DFT results

formula  system  functional  remark  BE(W 4f7/2) relative to the Fermi edge with single-line experimental calibration [eV]  binding energy offset of the tungsten 4f7/2 photoemission peak from the substrate's own peak [eV]  initial-state part of BE(W 4f7/2) − BE(substrate W 4f7/2) [eV]  core-hole screening contribution to the W 4f7/2 BE shift relative to the substrate signal [eV]
pristine tungsten (110) substrate  surface W atom (bonded to 10 W, and to O of the adsorbate; 0.1 Å above the adsorbate-free surface's top heavy atom; one of 2 alike) beside intact adsorbed CoCp(CO)2, θ = 0.88 nm⁻²  r²SCAN ΔSCF on r²SCAN+rVV10 geometries  its lab check passed, but had no case like this; at best metastable, as a reacted form is lower  31.38  -0.01  0.16  -0.17